Simulation summary

At the r²SCAN+rVV10 level, KCe2S4 (potassium cerium sulfide) [Pnma] shows a g(E_F) of 1.55 per eV per atom.
At the r²SCAN level, Co3Ru [P63/mmc] shows a g(E_F) of 1.08 per eV per atom.
At the r²SCAN level, ZrV2Ga2 intermetallic [I4/mmm] shows a g(E_F) of 0.48 per eV per atom.
According to r²SCAN, ScAu2Zn2Ga2 intermetallic [R-3m] has a g(E_F) of 0.28 per eV per atom.
At the r²SCAN level, SrScIn2 intermetallic [Pmma] shows a g(E_F) of 0.56 per eV per atom.
According to r²SCAN, La2MgPt6B (lanthanum magnesium platinum boride) [R-3m] has a g(E_F) of 0.29 per eV per atom.
According to r²SCAN, Y3Pt8In intermetallic [R3m] has a g(E_F) of 0.69 per eV per atom.
At the r²SCAN level, Ca4Ag3Ga [P4/mmm] shows a g(E_F) of 0.66 per eV per atom.
At the r²SCAN level, Ca2TiRh5B2 [P4/mbm] shows a g(E_F) of 0.29 per eV per atom.
At the r²SCAN level, Zr3PN6 [Cmc21] shows a g(E_F) of 0.11 per eV per atom.
According to r²SCAN, La2Cu3AuGe4 (lanthanum copper gold germanide) [P-4m2] has a g(E_F) of 0.33 per eV per atom.
At the r²SCAN+rVV10 level, SrPd2Bi2 intermetallic [P4/nmm] shows a g(E_F) of 0.45 per eV per atom.
At the r²SCAN level, Zr8Mn intermetallic [I4/mmm] shows a g(E_F) of 1.27 per eV per atom.
At the r²SCAN level, ScV4Ru5 [P4/mmm] shows a g(E_F) of 0.91 per eV per atom.
According to r²SCAN, Hf4AlBi2 intermetallic [I4/mcm] has a g(E_F) of 0.65 per eV per atom.
According to r²SCAN, Ba3Rh2Zn4 [C2/m] has a g(E_F) of 0.53 per eV per atom.